When Co4OF6 in Ccce is calculated with r2SCAN meta-GGA, the magnetic moment is 0.00 μB per atom. We ran PBE+U on Gd2NCl3 in Pbcn and found that its magnetic moment is 0.00 μB per atom. When Ba2TiVS6 in P-3m1 is calculated with DFT (PBEsol), the magnetic moment is 0.03 μB per atom. When ordered Ba0.5Sr0.5RuO3 in Imm2 (uniaxial strain ∥ [010]: +1.5%) is calculated with DFT (PBEsol), the magnetic moment is 0.33 μB per atom. When Ta3FeB8 in P6/mmm is calculated with DFT (PBE), the magnetic moment is 0.00 μB per atom. We ran DFT (PBE) on CuVOTe in P4/nmm and found that its magnetic moment is 0.53 μB per atom. We ran DFT-LDA on MnPtNi2 in Pmmm and found that its magnetic moment is 1.17 μB per atom. When trimanganese tetraoxide in Fd-3m is calculated with r2SCAN meta-GGA, the magnetic moment is 1.86 μB per atom. Experiment gives Mn3O4 (spinel) a saturation moment per atom of 0.264 μB. When CoAl2 in P-3m1 is calculated with DFT (PBE), the magnetic moment is 0.17 μB per atom. We ran r2SCAN meta-GGA on CuMnAs in Pmm2 (+1% biaxial strain in the (001) plane) and found that its magnetic moment is 1.15 μB per atom. When ZrCrN2 in P4/mmm is calculated with MS2, the magnetic moment is 0.65 μB per atom. When Sr2TiFeO6 in Fm-3m is calculated with r2SCAN meta-GGA, the magnetic moment is 0.40 μB per atom.